polar orthorhombic (Pca21) ZrO2 with Nd on 6.25% of the cation sites and compensating vacancies on 1.56% of the O sites, (001) film at 0% biaxial strain, one quasi-random Zr30Nd2O63 cell, single domain, axis 1 the long one and 3 along the polarization as counted from fluorite by r²SCAN+rVV10 (remark: not checked against measurements) => elastic stiffness coefficient c11 (Voigt notation) 347 GPa, elastic stiffness coefficient c22 (Voigt notation) 360 GPa, elastic stiffness coefficient c33 (Voigt notation) 355 GPa, elastic stiffness coefficient c23 (Voigt notation) 120 GPa, elastic stiffness coefficient c13 (Voigt notation) 108 GPa, elastic stiffness coefficient c12 (Voigt notation) 137 GPa